Simulation summary

Within r2SCAN+rVV10, an inhibitor layer of methoxytrimethylsilane (bound by SiMe3(OMe) → SiC4H11O* + ½ H2) on bare Cu(111) (1.48 nm² cell, 0.7 molecules per nm²) (remark: this layer may not form) is found to have a projected vdW area of the molecules per unit surface area, overlaps counted once of 0.24, a diameter of the widest gap between adsorbed molecules of 8.0 Å and an average adsorbate height above the surface (to the top atom of each molecule) of 5.3 Å.
Within r2SCAN+rVV10, an inhibitor layer of ethanethiol (bound by EtSH → C2H5S* + ½ H2) on clean (110) surface of molybdenum (surface cell area 1.54 nm², 0.7 molecules nm⁻²) is found to have a projected vdW area of the molecules per unit surface area, overlaps counted once of 0.12, a diameter of the widest gap between adsorbed molecules of 10.2 Å and an average adsorbate height above the surface (to the top atom of each molecule) of 5.0 Å.
Within r2SCAN+rVV10, an inhibitor layer of (dimethylamino)trimethylsilane (bound by SiMe3(NMe2) + H* → SiC3H9* + C2H7N) on α-cristobalite SiO2(101) with 4.9 single silanols per nm² (1.63 nm² cell, 0.6 molecules per nm²) is found to have a projected vdW area of the molecules per unit surface area, overlaps counted once of 0.20, a diameter of the widest gap between adsorbed molecules of 10.2 Å and an average adsorbate height above the surface (to the top atom of each molecule) of 3.3 Å.
Within r2SCAN+rVV10, an inhibitor layer of (dimethylamino)trimethylsilane (bound by SiMe3(NMe2) + H* → SiC3H9* + C2H7N) on Ru(0001) surface covered by disordered RuO$_2$ with 3.8 OH/nm² (Ru native-oxide model) (surface cell area 1.57 nm², 0.6 molecules nm⁻²) (remark: one patch of a glass that a learned potential made) is found to have a projected vdW area of the molecules per unit surface area, overlaps counted once of 0.19, a diameter of the widest gap between adsorbed molecules of 9.6 Å and an average adsorbate height above the surface (to the top atom of each molecule) of 3.3 Å.
An inhibitor layer of methanesulfonic acid (bound by MeSO3H + OH* → CH3SO3* + H2O) on amorphous HfO2 with 6.7 OH per nm² (1.19 nm² cell, 0.8 molecules per nm²) was studied in r2SCAN+rVV10 (remark: one patch of a glass that a learned potential made), where its projected vdW area of the molecules per unit surface area, overlaps counted once equals 0.19, its diameter of the widest gap between adsorbed molecules equals 10.0 Å and its average adsorbate height above the surface (to the top atom of each molecule) equals 3.1 Å.
Within r2SCAN+rVV10, an inhibitor layer of aniline (bound by aniline → C6H6N* + ½ H2) on clean (110) surface of tungsten (surface cell area 1.48 nm², 0.7 molecules nm⁻²) is found to have a projected vdW area of the molecules per unit surface area, overlaps counted once of 0.26, a diameter of the widest gap between adsorbed molecules of 7.7 Å and an average adsorbate height above the surface (to the top atom of each molecule) of 2.9 Å.
Within r2SCAN+rVV10, an inhibitor layer of 1,2-ethanedithiol (bound by ethanedithiol → C2H5S2* + ½ H2) on clean (0001) surface of ruthenium (surface cell area 1.57 nm², 0.6 molecules nm⁻²) is found to have a projected vdW area of the molecules per unit surface area, overlaps counted once of 0.17, a diameter of the widest gap between adsorbed molecules of 9.6 Å and an average adsorbate height above the surface (to the top atom of each molecule) of 4.2 Å.
An inhibitor layer of pyridine (bound by pyridine → pyridine*) on wurtzite CoO(0001) with 5.7 bridging OH per nm² (a model of cobalt's native oxide) (1.40 nm² cell, 0.7 molecules per nm²) was studied in r2SCAN+rVV10 (remark: this layer may not form), where its projected vdW area of the molecules per unit surface area, overlaps counted once equals 0.15, its diameter of the widest gap between adsorbed molecules equals 9.4 Å and its average adsorbate height above the surface (to the top atom of each molecule) equals 4.4 Å.
Within r2SCAN+rVV10, an inhibitor layer of butanethiol (bound by BuSH → C4H9S* + ½ H2) on clean (111) surface of platinum (surface cell area 1.67 nm², 0.6 molecules nm⁻²) is found to have a projected vdW area of the molecules per unit surface area, overlaps counted once of 0.20, a diameter of the widest gap between adsorbed molecules of 9.8 Å and an average adsorbate height above the surface (to the top atom of each molecule) of 4.6 Å.
Within r2SCAN+rVV10, an inhibitor layer of acetic acid (bound by AcOH + OH* → C2H3O2* + H2O) on a-TiO$_2$ (4.1 OH/nm²) (surface cell area 1.46 nm², 0.7 molecules nm⁻²) (remark: one patch of a glass that a learned potential made) is found to have a projected vdW area of the molecules per unit surface area, overlaps counted once of 0.11, a diameter of the widest gap between adsorbed molecules of 10.5 Å and an average adsorbate height above the surface (to the top atom of each molecule) of 3.0 Å.
Within r2SCAN+rVV10, an inhibitor layer of bis(dimethylamino)dimethylsilane (bound by SiMe2(NMe2)2 + 2 H* → SiC4H13N* + C2H7N) on a-WO$_3$ with 4.1 OH/nm² (W native oxide model) (surface cell area 1.46 nm², 0.7 molecules nm⁻²) (remark: one patch of a glass that a learned potential made; the first product reacted further) is found to have a projected vdW area of the molecules per unit surface area, overlaps counted once of 0.27, a diameter of the widest gap between adsorbed molecules of 8.2 Å and an average adsorbate height above the surface (to the top atom of each molecule) of 3.1 Å.
Within r2SCAN+rVV10, an inhibitor layer of acetic acid (bound by AcOH + OH* → C2H3O2* + H2O) on a-Al$_2$O$_3$ (7.2 OH/nm²) (surface cell area 1.11 nm², 0.9 molecules nm⁻²) (remark: one patch of a glass that a learned potential made; the slab has a lower form) is found to have a projected vdW area of the molecules per unit surface area, overlaps counted once of 0.16, a diameter of the widest gap between adsorbed molecules of 9.4 Å and an average adsorbate height above the surface (to the top atom of each molecule) of 2.2 Å.
Within r2SCAN+rVV10, an inhibitor layer of (dimethylamino)trimethylsilane (bound by SiMe3(NMe2) → SiC5H14N* + ½ H2) on bare Co(0001) (1.47 nm² cell, 0.7 molecules per nm²) is found to have a projected vdW area of the molecules per unit surface area, overlaps counted once of 0.28, a diameter of the widest gap between adsorbed molecules of 7.5 Å and an average adsorbate height above the surface (to the top atom of each molecule) of 5.9 Å.
Within r2SCAN+rVV10, an inhibitor layer of butanal (bound by butanal + H* → C4H9O*) on hydroxylated monoclinic ZrO2(-111), with 4.5 bridging OH per nm² (1.33 nm² cell, 0.8 molecules per nm²) is found to have a projected vdW area of the molecules per unit surface area, overlaps counted once of 0.20, a diameter of the widest gap between adsorbed molecules of 8.7 Å and an average adsorbate height above the surface (to the top atom of each molecule) of 5.2 Å.
Within r2SCAN+rVV10, an inhibitor layer of butanethiol (bound by BuSH + NH2* → C4H9S* + NH3) on amorphous Si$_2$N$_2$O with surface coverages of 1.7 nm⁻² for NH$_2$, 3.4 nm⁻² for OH and 3.4 nm⁻² for NH (surface cell area 1.18 nm², 0.8 molecules nm⁻²) (remark: one patch of a glass that a learned potential made; the slab has a lower form; this layer may not form) is found to have a projected vdW area of the molecules per unit surface area, overlaps counted once of 0.30, a diameter of the widest gap between adsorbed molecules of 6.9 Å and an average adsorbate height above the surface (to the top atom of each molecule) of 2.7 Å.
An inhibitor layer of butylphosphonic acid (bound by BuPO3H2 + OH* → PC4H10O3* + H2O) on a-MoO$_3$ with 4.1 OH/nm² (Mo native oxide model) (surface cell area 1.46 nm², 0.7 molecules nm⁻²) was studied in r2SCAN+rVV10 (remark: one patch of a glass that a learned potential made; sensitive to the site; some protons have moved), where its projected vdW area of the molecules per unit surface area, overlaps counted once equals 0.26, its diameter of the widest gap between adsorbed molecules equals 7.7 Å and its average adsorbate height above the surface (to the top atom of each molecule) equals 4.3 Å.